Computed values

orthorhombic AuCoTa [Cmcm, orthorhombic] was studied in r2SCAN, where its 5d-projected electron count per Ta site in the occupied bands equals 4.1, its occupied Ta 5d band centre relative to EF equals -2.75 eV, its 3d-projected electron count per Co site in the occupied bands equals 7.8, its occupied Co 3d band centre relative to EF equals -2.50 eV, its 5d-projected electron count per Au site in the occupied bands equals 9.6 and its occupied Au 5d band centre relative to EF equals -4.98 eV.

Within r2SCAN, Cs2NaFe(CN)6 [P21/c] is found to have a VBM offset between the two spin channels of 0.60 eV and a spin splitting between the conduction band edges of 3.22 eV.

monoclinic NbPtTa₃ [P2₁/m, monoclinic] was studied in r2SCAN, where its unscreened plasma frequency equals 4.14 eV, its Fermi velocity vF (rms) equals 4.24 ×10⁵ m/s, its electrical resistivity times electron MFP equals 13.2 ×10⁻¹⁶ Ω m², its ħω_p,min equals 3.42 eV, its maximum plasma frequency equals 4.89 eV and its electrical resistivity times electron mean free path (ρ·λ) for transport along the best axis equals 9.78 ×10⁻¹⁶ Ω m².

Within r2SCAN, triclinic As₁₆Ca₁₁Si₉ [P1, triclinic] is found to have a splitting of the top two valence bands of 0.36 eV.